RbLuO2 (R-3m, #166); DFT (r2SCAN); rms displacement along one axis at 298 K (Rb): 0.100 Å; rms displacement along one axis at 298 K (Lu): 0.065 Å; rms displacement along one axis at 298 K (O): 0.078 Å